First-principles data

Calculations on the (010) surface of orthorhombic MnCoGe (3.7 Å film) with DFT-PBEsol yield a surface energy of 2.01 J/m2.
With DFT-PBEsol, we obtain for the (001) surface of scheelite-type SrZnF₄ (11.6 Å film) an ionization potential of 8.05 eV.